When ordered SrIn0.5Ga0.5 (space group P21/m) is calculated with r2SCAN meta-GGA, the field gradient Vzz (In) is 11.9 ×10²¹ V/m², the field gradient's asymmetry (In) is 0.46, the quadrupole coupling size (In) is 222 MHz, the highest NQR line (In) is 36.3 MHz, the field gradient Vzz (Ga) is 7.06 ×10²¹ V/m² and the field gradient's asymmetry (Ga) is 0.18.